Calculated properties

When titanium nitride (TiN) ((111)-plane biaxial strain: -1.2%) is calculated with DFT (r2SCAN), the resistivity times mean free path, ρλ (in the basal plane) is 5.880 10⁻¹⁶ Ω m², the resistivity times mean free path, ρλ (along c) is 6.066 10⁻¹⁶ Ω m², the energy relative to the unstrained cell is 5.052 meV/atom and the mean in-plane stress, positive in tension is -7.421 GPa. We ran DFT (PBEsol) on CuGe2LaRh (I-4m2) and found that its resistivity times mean free path, ρλ (in the basal plane) is 13.77 10⁻¹⁶ Ω m², its resistivity times mean free path, ρλ (along c) is 9.928 10⁻¹⁶ Ω m², its Poisson's ratio (Hill average) is 0.346, its longitudinal speed of sound in a polycrystal is 4.548 km/s, its transverse speed of sound in a polycrystal is 2.207 km/s and its elastic Debye temperature is 281.5 K.